CH₃ on the Ru(101̄5) surface at a p-cymene precoverage of 0.6 molecules nm⁻², 1.69 nm² cell, cymene: p-cymene by rev-vdW-DF2 (remark: this method missed its lab check on clean surfaces; the search may have missed a lower arrangement of the layer) => adsorption energy, with more negative values meaning stronger binding -2.60 eV